Simulation summary

We ran r2SCAN+rVV10 on an F atom (in CHF2; bonded to C; one of 2 alike) of reacted CF2 (turned into CHF2 (with H from the slab, on O)) on Si(100)-(2×1) with every dimer capped by one OH and one H, the OH groups aligned on one side of the row (coverage 0.85 × 10¹⁴ cm⁻²) (remark: other products may be lower) and found that its bond length d(F-C) is 1.37 Å and its perpendicular height above the outermost heavy atom of the adsorbate-free substrate is 1.2 Å.

We ran RPBE at r2SCAN's lattice on Al on Si's site next to interstitial F in 4H-SiC (space group P63mc) (4H polytype, charge 0, Cs symmetry) and found that its F–C bond length at the defect is 1.468 Å and its Al–F bond length at the defect is 1.750 Å.

We ran PBEsol at r2SCAN's lattice on a defect pair of carbon substituting for oxygen and an interstitial fluorine atom in alpha-quartz silica (charge state -1, C1 symmetry) and found that its F–C bond length at the defect is 1.445 Å.

We ran r2SCAN+rVV10 on an F atom (bonded to C; one of 5 alike) of intact adsorbed hexafluoroacetylacetone (enol) on bare monoclinic HfO2(-111) (coverage 0.76 per nm²) (remark: at best metastable, as a reacted form is lower) and found that its bond length d(F-C) is 1.33 Å and its perpendicular height above the outermost heavy atom of the adsorbate-free substrate is 2.0 Å.